Simulation summary

Q: What does r²SCAN+SOC give for monoclinic BaSr3Mg2As4 (Cm)?
A: The formation energy is -1.26 eV/atom.